Formula, Space group, Case, Method, Remark, Surface energy γ [J/m2]
rhombohedral InTeS2, R-3m, "(10-10) face, 4.4 Å film", LDA, doubtful: it includes the strain energy of another functional's geometry, 0.62
Hf3NbC2Si2, P3m1, "(11-20) surface, 8.0 Å film", r2SCAN+rVV10, doubtful: it includes the strain energy of another functional's geometry, 2.52